V₂O₅(110) surface in #139; r2SCAN+rVV10; specific surface energy: 0.52 J/m²
Ru₂SiS₄(310) surface in #227; r²SCAN; specific surface energy: 0.71 J/m²
Sr₂AuTe(010) surface in #63; r2SCAN+rVV10; specific surface energy: 0.39 J/m²
MoSi₂(101̄2) surface in #180; r²SCAN; specific surface energy: 2.28 J/m²
RbMnHfF₇(010) surface in #63; r2SCAN+U; specific surface energy: 0.33 J/m²
RbSbS₂(111) surface in #15; r2SCAN+rVV10; specific surface energy: 0.28 J/m²
La₂O(103) surface in #123; r²SCAN; specific surface energy: 0.84 J/m²
Sc₂Al₄WO₁₂(112̄0) surface in #148; r²SCAN; specific surface energy: 1.49 J/m²